First-principles data

[r2SCAN+rVV10, averaged at 300 K] potassium hexabromopalladate(IV) in Fm-3m: ⟨mh*⟩ = 1.31 m_0
[r2SCAN+rVV10] K2SeS4 in C2/m: theoretical density = 2.71 g/cc, energy relative to competing phases = 10 meV atom⁻¹, cohesion energy = 3.11 eV atom⁻¹